Calculated properties

According to DFT (r2SCAN), magnesium substituting for gallium together with added hydrogen near the amorphous Al2O3/amorphous InGaZnO4 interface (2.3 Å deep in a-InGaZnO4, measured from interface 1) (remark: one site in one model; not checked against measurements) has a binding energy (positive if bound) relative to a free H atom (charge 0 before and after) of 5.14 eV, a binding energy (positive if bound) relative to a free H atom (Fermi level at mid-gap of amorphous InGaZnO4) of 4.66 eV and a binding energy (positive if bound) relative to a free H atom (Fermi level at the CBM of amorphous InGaZnO4) of 3.90 eV. At the DFT (r2SCAN) level, oxygen-vacancy–hydrogen complex near the interface of an amorphous Al2O3 film on amorphous InGaZn4O7 (1.0 Å deep in a-InGaZn4O7, measured from interface 1) (remark: one site in one model; a lower structure may be missing; the passivant doesn't stay bonded at the defect; includes a wider rearrangement of the stack; its depth differs with its charge; not checked against measurements) shows a binding energy (positive if bound) relative to a free H atom (Fermi level at the VBM of amorphous InGaZn4O7) of 3.82 eV, a binding energy (positive if bound) relative to a free H atom (Fermi level at mid-gap of amorphous InGaZn4O7) of 3.16 eV and a binding energy (positive if bound) relative to a free H atom (Fermi level at the CBM of amorphous InGaZn4O7) of 2.50 eV. According to HISS, an O dangling bond (backed by two Hf) with added H near the interface of amorphous HfO2 on monolayer WSe2 (1.2 Å into the amorphous HfO2 from interface 2) (remark: one site in one model; a lower structure may be missing; not checked against measurements) has a binding energy (positive if bound) relative to a free H atom (charge 0 before and after) of 5.34 eV, a binding energy (positive if bound) relative to a free H atom (Fermi level at the VBM of monolayer WSe2) of 4.70 eV, a binding energy (positive if bound) relative to a free H atom (Fermi level at mid-gap of monolayer WSe2) of 3.79 eV and a binding energy (positive if bound) relative to a free H atom (Fermi level at the CBM of monolayer WSe2) of 2.89 eV. According to DFT (r2SCAN), oxygen-vacancy–hydrogen complex near the interface of an amorphous HfO2 film on amorphous InGa3Zn2O8 (2.5 Å deep in a-InGa3Zn2O8, measured from interface 1) (remark: one site in one model; the passivant doesn't stay bonded at the defect; not checked against measurements) has a binding energy (positive if bound) relative to a free H atom (charge +1 before and after) of 3.12 eV. At the HISS level, V_O + H near the interface of a-SiO2 on a-InGaZnO4 (model 2) (5.7 Å deep in a-SiO2, measured from interface 2) (remark: one site in one model; the passivant doesn't stay bonded at the defect; its depth differs with its charge; not checked against measurements) shows a binding energy (positive if bound) relative to a free H atom (Fermi level at the VBM of amorphous InGaZnO4) of 5.37 eV and a binding energy (positive if bound) relative to a free H atom (Fermi level at mid-gap of amorphous InGaZnO4) of 3.59 eV. At the HISS level, oxygen-vacancy–hydrogen complex near the interface of an amorphous HfO2 film on amorphous InGaZn4O7 (1.8 Å deep in a-HfO2, measured from interface 1) (remark: one site in one model; the defect moves or rebonds away from this site; a lower structure may be missing; includes a wider rearrangement of the stack; not checked against measurements) shows a binding energy (positive if bound) relative to a free H atom (charge +2 before and after) of -0.29 eV. According to HISS, a near-interface C dangling bond (three C–Si back bonds) in SiO2/4H-SiC(11-20) after H addition (Δz = 0.9 Å into 4H-SiC from interface 1) (remark: one site in one model; a lower structure may be missing; the same calculation in HSE06 missed its lab check) has a binding energy (positive if bound) relative to a free H atom (charge 0 before and after) of 4.49 eV, a binding energy (positive if bound) relative to a free H atom (Fermi level at the VBM of 4H-SiC) of 4.49 eV, a binding energy (positive if bound) relative to a free H atom (Fermi level at mid-gap of 4H-SiC) of 4.49 eV and a binding energy (positive if bound) relative to a free H atom (Fermi level at the CBM of 4H-SiC) of 3.15 eV. At the HISS level, oxygen-vacancy–hydrogen complex near the interface of an amorphous Al2O3 film on amorphous InGa3Zn2O8 (0.7 Å deep in a-Al2O3, measured from interface 1) (remark: one site in one model; includes a wider rearrangement of the stack; not checked against measurements) shows a binding energy (positive if bound) relative to a free H atom (charge +1 before and after) of 4.31 eV. At the DFT (r2SCAN) level, a Si dangling bond (backed by three Si) with added H near the interface of SiO2 on Si(001) (0.8 Å into the Si from interface 2) (remark: one site in one model; a lower structure may be missing; the same calculation in HSE06 missed its lab check) shows a binding energy (positive if bound) relative to a free H atom (charge 0 before and after) of 3.42 eV, a binding energy (positive if bound) relative to a free H atom (Fermi level at the VBM of Si) of 3.42 eV, a binding energy (positive if bound) relative to a free H atom (Fermi level at mid-gap of Si) of 3.42 eV and a binding energy (positive if bound) relative to a free H atom (Fermi level at the CBM of Si) of 3.24 eV. According to HISS, a Ge dangling bond (backed by two Si and one Ge) with added H near the interface of SiO2 on relaxed Si0.75Ge0.25(001) (0.9 Å from interface 1 on the Si0.75Ge0.25 side) (remark: one site in one model; a lower structure may be missing; the same calculation in HSE06 missed its lab check) has a binding energy (positive if bound) relative to a free H atom (charge 0 before and after) of 3.34 eV, a binding energy (positive if bound) relative to a free H atom (Fermi level at the VBM of Si0.75Ge0.25) of 3.34 eV, a binding energy (positive if bound) relative to a free H atom (Fermi level at mid-gap of Si0.75Ge0.25) of 3.34 eV and a binding energy (positive if bound) relative to a free H atom (Fermi level at the CBM of Si0.75Ge0.25) of 2.86 eV. According to HISS, an N dangling bond (backed by three Ga) with added H near the interface of SiO2 on the polar faces of Al0.25Ga0.75N (1.1 Å into the Al0.25Ga0.75N from its (000-1) nitrogen-face interface with SiO2 (interface 2)) (remark: one site in one model; a lower structure may be missing; not checked against measurements) has a binding energy (positive if bound) relative to a free H atom (charge 0 before and after) of 4.68 eV, a binding energy (positive if bound) relative to a free H atom (Fermi level at mid-gap of Al0.25Ga0.75N) of 4.68 eV and a binding energy (positive if bound) relative to a free H atom (Fermi level at the CBM of Al0.25Ga0.75N) of 2.47 eV. According to hybrid DFT (HSE06), aluminum substituting for indium together with added hydrogen near the amorphous HfO2/amorphous In2O3 interface (0.3 Å deep in a-In2O3, measured from interface 1) (remark: one site in one model; not checked against measurements) has a binding energy (positive if bound) relative to a free H atom (Fermi level at the VBM of amorphous In2O3) of 5.44 eV, a binding energy (positive if bound) relative to a free H atom (Fermi level at mid-gap of amorphous In2O3) of 4.42 eV and a binding energy (positive if bound) relative to a free H atom (Fermi level at the CBM of amorphous In2O3) of 3.40 eV. According to HISS, an In vacancy with added H near the interface of amorphous Al2O3 on bixbyite In2O3(001) (3.7 Å into the bixbyite In2O3 from interface 1) (remark: one site in one model; not checked against measurements) has a binding energy (positive if bound) relative to a free H atom (Fermi level at the CBM of bixbyite In2O3) of 4.52 eV. According to HISS, tungsten substituting for indium together with added hydrogen near the amorphous HfO2/amorphous In3GaZn2O8 interface (3.0 Å deep in a-In3GaZn2O8, measured from interface 1) (remark: one site in one model; the passivant doesn't stay bonded at the defect; not checked against measurements) has a binding energy (positive if bound) relative to a free H atom (charge +3 before and after) of 2.79 eV, a binding energy (positive if bound) relative to a free H atom (Fermi level at the VBM of amorphous In3GaZn2O8) of 5.41 eV and a binding energy (positive if bound) relative to a free H atom (Fermi level at mid-gap of amorphous In3GaZn2O8) of 3.81 eV. According to HISS, an N vacancy with added H near the interface of Si3N4 on Si(001) (0.1 Å into the Si from interface 1) (remark: one site in one model; includes a wider rearrangement of the stack; not checked against measurements) has a binding energy (positive if bound) relative to a free H atom (charge +1 before and after) of 3.07 eV, a binding energy (positive if bound) relative to a free H atom (charge 0 before and after) of 3.50 eV, a binding energy (positive if bound) relative to a free H atom (Fermi level at mid-gap of Si) of 3.50 eV and a binding energy (positive if bound) relative to a free H atom (Fermi level at the CBM of Si) of 3.26 eV. At the DFT (r2SCAN) level, a Si dangling bond (backed by two N and one O) with added H near the interface of SiO2 on Si3N4 (0.7 Å into the amorphous Si3N4 from interface 2) (remark: one site in one model; its depth differs with its charge; a lower structure may be missing; not checked against measurements) shows a binding energy (positive if bound) relative to a free H atom (Fermi level at the VBM of amorphous Si3N4) of 2.81 eV.